Computed values

formula; symmetry; system; method; remark; result
non-crystalline In–Ga–Zn oxide with [In]:[Ga]:[Zn] = 2:1:1; -; O atom (bonded to 3 In at 2.07 to 2.20 Å), defect-free quenched configuration #5; HSE06 on r²SCAN geometries; "such values missed their lab check; a learned potential made the glass"; quadrupole coupling C_Q of ¹⁷O 4.47 MHz
SiCl4 on Ge(111) whose top Ge atoms each carry one Cl; -; intact molecule, surface coverage 0.80 nm^-2; r²SCAN+rVV10; -; "shortest nonbonded distance from adsorbate Cl to surface Cl 3.66 Å; largest change in Si-Cl bond length on adsorption 0.001 Å"
hydroxylated β-Ga2O3(010) surface (5.8 terminal OH nm⁻², 5.8 bridging OH nm⁻²) after substitution of Br for 8.7 OH nm⁻²; -; reaction OH(surface) + HBr(g) → Br(surface) + H2O(g), cell area 1.37 nm²; HSE06//r²SCAN+rVV10; "not checked against measurements; a rebuilt layer, which a real surface needn't reach"; "mean reaction energy (from zero up to this coverage) -0.23 eV; mean reaction energy (from 5.8 per nm² up to this coverage) 0.16 eV"
cubic Co; Fm-3m; freestanding (111) thin film (t = 0.8 nm), 4-atomic-layer-thick film; r²SCAN on rescaled PBEsol geometries; not checked against measurements; "excess energy over the bulk crystal (0 K) 0.397 eV/atom; excess energy per nominal surface area (0 K) 2.38 J/m²"
gas-phase abstraction Ru(chd)(CO)3 + NH2 → Ru(cyclo[CH2CHCHCHCHCH])(CO)3 + NH3; -; chd: 1,3-cyclohexadiene; PBE0-D3(BJ)//ωB97X-D3(BJ); the same calculation in ωB97M-V missed its lab check on transition metals' reaction enthalpies; reaction enthalpy at 298 K -82.1 kJ/mol
the reaction Ta(CH3)3Cl2* + Al(CH3)2Cl* → Ta(CH3)3Cl* + Al(CH3)2Cl2* on Al-terminated Al3Ta(110); -; -; RPBE//rev-vdW-DF2; "an adsorbed state has a lower form, perhaps behind a barrier; only an estimate, as no saddle converged; further bonds break past the saddle"; activation barrier from the separately adsorbed reactants 1.19 eV
non-crystalline In–Ga–Zn oxide with [In]:[Ga]:[Zn] = 3:1:2; -; "O atom (bonded to 2 In and 1 Ga; to 3 In without the defect; 2.73 Å from the defect) at an O vacancy holding one H (charge -1; as H on metal; the missing O was bonded to 3 In; nearest metals In at 1.5 Å, In at 2.2 Å, Ga at 2.5 Å, In at 2.7 Å and In at 3.5 Å)"; r²SCAN; "such values missed their lab check; a learned potential made the glass; it may ionize in a larger cell; metals trap two of the electrons, and in HSE06 such forms are almost never as stable as charge +1; includes a lasting rearrangement of the glass"; "quadrupole coupling C_Q of ¹⁷O 4.27 MHz; field-gradient asymmetry η 0.69"
dissociative electron ionization of gaseous Sn(SiH3)3 to SiH3, rearranged Sn(SiH3)2⁺ and 2e⁻; -; -; B2GP-PLYP-D3(BJ)//ωB97X-D3(BJ); not checked against measurements; thermochemical threshold energy at 0 K 9.35 eV
aqueous reaction of H3PO4 with Zr(OH)3-NH2 (a model cluster for the oxidised surface of zirconium nitride) that breaks the Zr–N bond; -; 3 additional explicit water molecules, 1 M etchant, pathway in which the metal first binds the incoming group; LC-ωPBE-D3(BJ)/SMD//B3LYP-D4; "this method missed its lab check; includes the metal's uptake of water; the metal may hold too few waters"; "Gibbs energy of the reactant complex relative to the separated reactants (25 °C) -125.3 kJ/mol; Gibbs energy of the first transition state relative to the separated reactants (Zr-O forms, 25 °C) -87.8 kJ/mol; Gibbs energy of the first intermediate relative to the separated reactants (with the bond whole and a new group other than water on the metal, 25 °C) -160.8 kJ/mol; Gibbs energy of the second transition state relative to the separated reactants (Zr-O forms, 25 °C) -118.1 kJ/mol; Gibbs energy of the second intermediate relative to the separated reactants (with the bond whole and a new group other than water on the metal, 25 °C) -160.5 kJ/mol; Gibbs energy of the third transition state relative to the separated reactants (Zr-N breaks and H transfer, 25 °C) -112.9 kJ/mol"
tetragonal CuAl2; I4/mcm; pair of substitutional titanium (replacing aluminum) and interstitial hydrogen atoms, θ phase structure, 96-site supercell, 3.49 Å apart, sharing no host neighbours, H beside 2 Al; RPBE on rescaled r²SCAN geometries; "not checked against measurements; the interaction reaches far, so further shells and periodic images may matter"; binding energy (positive if they attract) -0.045 eV
originally bare NiO(100) in which 2.9 O per nm² were replaced by 2 Cl apiece; -; cell area 1.38 nm²; r²SCAN+rVV10; "a rebuilt layer, which a real surface needn't reach; from a provisional projection"; "mean ICOHP of the intact back bonds to O before the modification (surface Ni bonded to 1 Cl of the added atoms) -1.75 eV; mean ICOHP of the intact back bonds to O after the modification (surface Ni bonded to 1 Cl of the added atoms) -1.80 eV"
alpha-quartz SiO2; P3_221; complex formed by a substitutional C impurity at the O site and a substitutional Ga impurity at the Si site, q = -1, point group C1; r²SCAN; -; "bond length C-Si (at the defect) 1.778 Å; net spin moment 2 μB"
the reaction SiHOCH(CH2N(CH3)2)(CH3)* → dmap* + SiH* on Ni(111); -; dmap: 1-dimethylamino-2-propoxide; optB88-vdW//rev-vdW-DF2; not checked against measurements; reaction energy (each species adsorbed separately) 0.20 eV
CH3CH(CH3)NC(CH2)NC(CH3)CH3 adsorbed on the Ni/Si-terminated NiSi(111) surface; -; -; RPBE//rev-vdW-DF2; the same calculation in rev-vdW-DF2 missed its lab check; formation energy (against CH4(g), NH3(g) and H2(g)) 9.54 eV
Se-substitutional P in freestanding ML 1T-ZrSe2; -; -; HSE; "a shallow level, mostly set by the cell's size; depends on the cell's size; one charge is never the lowest in HSE06 (negative U); such values missed their lab check"; "transition level above valence band (0/-1) 0.20 eV; transition level below conduction band (0/-1) 1.00 eV; transition level relative to the vacuum level (0/-1) -5.98 eV"
amorphous HfO2 with 6.7 OH/nm²; -; "reaction APTES → C9H22NO3Si* + H* (by N-H scission; APTES = (3-aminopropyl)triethoxysilane), supercell area of 1.19 nm²"; r²SCAN+rVV10; "this method missed its lab check on barriers; a higher saddle may lie on the way; an unconfirmed saddle; one patch of a glass that a learned potential made"; "activation barrier (from the adsorbed state) 1.24 eV; transition-state energy (relative to the separated reactants) -0.85 eV"